First-principles data

[DFT (r2SCAN)] Mg atom inserted into amorphous TiO2, charge state +2, averaged over cells (remark: a learned potential made the glass): Bader charge of Mg at the start of migration = 1.78 e, M_tot at the migration IS = 0 μ_B, nearest-neighbor distance of Mg in the initial state of migration = 2.01 Å, E_strain of the glass (initial state of migration) = 1.63 eV
[hybrid DFT (HSE06)] a Si dangling bond (backed by three C) with added F near the interface of SiO2 on 4H-SiC(11-20), 0.8 Å into the 4H-SiC from interface 1 (remark: one site in one model; this method missed its lab check): isotropic hyperfine constant a_iso for C-13 on the atom carrying the most spin, charge state +1 = 85.9 MHz
[r2SCAN on r2SCAN+rVV10 geometries] Al replacing a host Hf atom at the head-to-tail 90° domain wall lying in the (011) plane of orthorhombic Hf0.5Zr0.5O2 (Pca2_1, No. 29), a twin that exchanges b and c, by the operation (a,c,b), cations ordered in planes that alternate along a, charge -1, defect at (0, 0, 0) of the non-polar parent's cell, one defect per 75 Å² of wall (remark: not checked against measurements; the periodic cell distorts the wall's potential step; the wall slides freely from some places; uncorrected for its images' field, which can attract the wall): binding energy of the defect to the domain wall, positive for attraction = 0.258 eV
[r2SCAN ΔSCF on r2SCAN+rVV10 geometries] 2×1-reconstructed Si(100) slab with both atoms of every dimer singly H-terminated, C atom (in C4F5; bonded to 2 F and C; 3.4 Å above the adsorbate-free surface's top heavy atom) of reacted hexafluorobutadiene (split into C4F5 (on Si) and F (on Si)), θ = 0.85 nm⁻² (remark: not checked against measurements; other products may be lower; less sure, as electrons probably drifted into a level that the hole pulls down): C 1s core-level shift with respect to C bound to 2 F and another C in gaseous C4F6 = -2.32 eV, final-state contribution to the C 1s core-level shift relative to C bonded to 2 F and C in gas-phase C4F6 = -1.59 eV